Simulation summary

Crystal	System	Functional	Remark	Core-level S 2p3/2 binding-energy shift (relative to S bonded to H and C in gaseous EtSH, after adding the adsorbate-free surface's work function) [eV]	Initial-state part of the S 2p3/2 shift (relative to S bonded to H and C in gaseous EtSH, after adding the adsorbate-free surface's work function) [eV]	Final-state (screening) part of the S 2p3/2 shift (relative to S bonded to H and C in gaseous EtSH, after adding the adsorbate-free surface's work function) [eV]
bare θ-TaN(0001), ending in Ta	S atom (bonded to 3 Ta of the surface) of reacted EtSH (split into C2H5 (on Ta), S (on Ta) and H (on Ta)), coverage 1.12 per nm²	r²SCAN ΔSCF on r²SCAN+rVV10 geometries	not checked against measurements; the surface is metastable, as it has a lower form; other products may be lower	-2.58	1.10	-3.68